First-principles data

Q: What does transition-state theory on r2SCAN+rVV10 give for the reaction [C4H9S]* + HfCl4 → Cl* + [C4H9S]HfCl3 at a full inhibitor layer of butanethiol (bound by BuSH → C4H9S* + ½ H2; 6.1 per nm²), less one molecule per cell, on Co(0001) (clean surface) (1.47 nm² supercell, gas pressure 10 Pa) (remark: not checked against measurements; from a constrained structure, not a true saddle; the products lie above the transition state; the top may be a constrained point on the way into the layer; with estimated vibrations)?
A: The log10 of the prefactor of the reaction from the adsorbed state in s⁻¹ (250 °C) is 12.4 and the log10 of the rate constant of the reaction from the adsorbed state in s⁻¹ (250 °C) is 7.8.